Computed values

- 2H-germanium, +4.5% biaxial strain parallel to (11-20): rSCAN strain energy Es 45.56 meV/atom, mean biaxial stress (tension positive) 6.513 GPa
- Co2Ni2Pt3 (I4mm, #107), under uniaxial strain of +1.2% in the [110] direction: r2SCAN lattice parameter a 2.688 Å, c lattice constant 24.93 Å, crystallographic density Dx 15.13 g/cc, mean nearest-neighbour (NN) spacing 2.536 Å, maximum first-shell bond length around cobalt 2.688 Å